| crystal | symmetry | case | functional | remark | result |
|---|---|---|---|---|---|
| GaAs (F-43m) with Te replacing 3.12% of the As atoms (6.9×10²⁰ cm⁻³) | - | periodic array of neutral dopants, at the undoped r2SCAN lattice, no spin-orbit coupling | LAK on r2SCAN geometries | not checked against measurements | dopant scattering potential for electrons (rms matrix element times cell volume, between states 0.96 Å⁻¹ apart and 0.42 eV from the band edge) 30 eV Å³ |
| fluorite-type LaH2 | Fm-3m | r2SCAN structure | PBEsol + Boltzmann transport with a constant mean free path | the same calculation in r2SCAN missed its lab check | apparent carrier density from the size of the mean Hall coefficient at 295 K 36.5 ×10²² cm⁻³; Hall mobility at 295 K per nm of mean free path 0.0990 cm²/(V s) |
| amorphous SiO₂ surface at a coverage of 4.1 F atoms per nm² | - | C atom (in C3H6O; bonded to 3 H and C; C-C 1.52 Å) of reacted acetone (inserted into a surface Si-O bond), coverage 0.69 per nm² | HSE06 ΔSCF on r2SCAN+rVV10 geometries | its lab check passed, but had no case like this; one small patch, and a learned potential made the glass; the surface is metastable, as it has a lower form; other products may be lower | core-level C 1s binding energy (from the vacuum level of the adsorbate-free surface, calibrated to one measured line) 290.89 eV |
| Pca2_1 HfO₂:Mo with 12.5% Mo and 6.25% charge-compensating vacancies, both on the cation sublattice | - | stress-free, one quasi-random Hf26Mo4O64 cell, uniform polarization reversal with the polar and spacer layers swapping roles | r2SCAN+rVV10 | not checked against measurements | switching barrier 35.0 meV per formula unit; energy of the reversed state relative to the start, with the dopants left in place 10.1 meV per formula unit; spontaneous polarization (half the charge switched along c) 43.1 μC/cm² |
| polar orthorhombic HfO₂ with Ti substituting for 6.25% of the cations | - | (001) film at -3% biaxial strain, one quasi-random Hf30Ti2O64 cell, single domain, axis 1 the long one and 3 along the polarization as counted from fluorite | r2SCAN+rVV10 | not checked against measurements | piezoelectric constant d33,f of a clamped film (along its normal) -0.83 pm/V |
| nitrogen-containing SiO₂ on the ±(0001) surfaces of 4H-SiC | - | Si atom (bonded to 3 O at 1.62 to 1.63 Å and 1 C at 1.88 Å; 1.1 Å into the amorphous SiO2 from the interface at the C face (000-1) of 4H-SiC) in a stack | HSE06 ΔSCF | atoms' shifts narrowly missed their lab check; one small model of the interface; the frozen core made Si's shifts 12% too large in test molecules; includes this model's interface dipole | core-level Si 2p binding-energy shift (relative to the mean line inside the 4H-SiC) 2.02 eV |
| zincblende boron phosphide | - | tantalum substituting for boron, charge +2, Ta relaxed off the site | PBEsol (partly with r2SCAN force constants) + T-matrix | not checked against measurements; from a small supercell, whose images affect the defect strongly | resonant phonon-scattering frequency 3.0 THz |
| amorphous indium gallium zinc oxide with an atomic ratio of In:Ga:Zn = 2:3:1 | - | O atom (bonded to 3 Ga; 2.87 Å from the defect) at interstitial H (charge -1; as H on metal; nearest metals Ga at 1.5 Å, Ga at 1.9 Å, Ga at 3.1 Å, Ga at 3.6 Å and In at 3.8 Å) | LAK on r2SCAN geometries | such values missed their lab check; a learned potential made the glass; usually not the lowest form at this charge; includes a lasting rearrangement of the glass | quadrupole coupling C_Q of ¹⁷O 5.06 MHz |
| first transition state in the aqueous cleavage of the Si-O bond of Si(CH=CH2)(OH)2-OSiH3 (a cluster model of a low-k film or a silane's monolayer) by H3PO4 | - | 3 further explicit waters, etchant at 1 mol/L, associative path; at this point: Si-O forms | ωB97M-V/SMD//B3LYP-D4 | - | Si-O Wiberg bond order (bond to the leaving group) 0.62; intrinsic atomic orbital charge on the central Si 1.77 e; intrinsic atomic orbital charge on the leaving O -1.03 e; Si-O Wiberg bond order (forming bond) 0.29 |
| non-crystalline In-Zn oxide of metal composition In:Zn = 2:1 | - | O atom (bonded to 3 In and 1 Zn; 3.53 Å from the defect) at interstitial H (charge +1; as a hydroxyl; nearest metals Zn at 2.3 Å, In at 2.6 Å, In at 2.6 Å, Zn at 2.6 Å and In at 2.9 Å) | r2SCAN meta-GGA | not checked against measurements; a learned potential made the glass; without the cell's charged background, about 0.2 eV higher per unit of positive charge; with the core hole its sign may differ | initial-state O 1s binding-energy shift (relative to its element's mean in the defect-free film) 0.46 eV; initial-state O 1s binding-energy shift (relative to the same atom without the defect) 0.15 eV |
| ZnInGaO4 | R3m | Sr on Ga's site | DD-RSH-CAM | a lower state may be missing; this method missed its lab check on levels | emission width at 300 K (electron capture at charge 0) 0.66 eV |
| MoCl₅/Mo(110) adsorption system | - | - | rev-vdW-DF2 | this method missed its lab check on binding energies; some starts fell apart, so it may be short-lived | harmonic free energy of adsorption at 10 Pa (200 °C) -4.90 eV; harmonic free energy of adsorption at 10 Pa (300 °C) -4.61 eV; harmonic free energy of adsorption at 10 Pa (400 °C) -4.33 eV |